Simulation summary

orthorhombic FeS2 was studied in DFT (r2SCAN), where its formation enthalpy equals -0.52 eV/atom. In experiments on it, the formation enthalpy is -169.4 kJ/mol, or -0.5852 eV/atom (marcasite, 298 K). Within DFT (r2SCAN), As1 Mg3 N1 (Ibca) is found to have a formation enthalpy of -0.65 eV/atom. Zr3CoSi3 (C2/m) was studied in DFT (r2SCAN), where its formation enthalpy equals -0.92 eV/atom. Au3 Cu1 Ta8 (Pmmm) was studied in DFT (r2SCAN), where its formation enthalpy equals -0.08 eV/atom. Within revTPSS, Pr1 Si1 (I41/amd) is found to have a formation enthalpy of -0.79 eV/atom. Nb4 O7 Ra2 (I4/mmm) was studied in DFT (r2SCAN), where its formation enthalpy equals -2.63 eV/atom. Within hybrid DFT (HSE06), Ni1 O12 W3 Zr1 (R-3) is found to have a formation enthalpy of -2.33 eV/atom. Within DFT (r2SCAN), In5 N6 Nb4 Zr5 (P3m1) is found to have a formation enthalpy of -0.98 eV/atom. Within r²SCAN+rVV10, Al1 P1 S4 (C2/m) (no spin) is found to have a formation enthalpy of -0.68 eV/atom. Tl2S (Fd-3m) was studied in r²SCAN+rVV10, where its formation enthalpy equals -0.41 eV/atom. Measurements on Tl2S (R-3) find a formation enthalpy of -97.1 kJ/mol (298 K). Within hybrid DFT (HSE06), Al2 Ga1 In1 Te6 (P1) is found to have a formation enthalpy of -0.50 eV/atom. Within r²SCAN+rVV10, As2 C8 Hf7 Nb2 (P-3m1) is found to have a formation enthalpy of -0.94 eV/atom.